crystal, case, functional, remark, transition-state energy (relative to the separated reactants) [eV], reverse barrier (from the adsorbed products) [eV]
α-SiO2 (quartz) (10-10) with 7.6 vicinal Si–OH per nm², "etch step (*O)3SiF + HF(g) + NH3(g) → (*O)2SiF2 + *OH + NH3(g) (HF breaking the Si-O back bond, with NH3 as the proton's relay), simulation box with 1.31 nm² in-plane area", HSE06-D3(BJ)//r2SCAN+rVV10 with a ωB97M-V cluster correction, r2SCAN+rVV10 missed its lab check on barriers; a higher saddle may lie on the way; the reference surface relaxed to a lower form, -0.05, 0.10